Calculated properties

bare Ir(111) surface, surface Ir atom (bonded to 9 Ir, and to C of the adsorbate; 0.2 Å above the adsorbate-free surface's top heavy atom) beside the adsorbed product of the step Ni(CO)4 → Ni(CO)3* + CO*, coverage 0.98 per nm²
functional: r2SCAN on r2SCAN+rVV10 geometries
remark: the product may have lower forms
atoms-in-molecules (AIM) charge on Ir in the ground state: 0.09 e
Bader charge on Ir in the core-hole state, including the charge of the hole: -0.07 e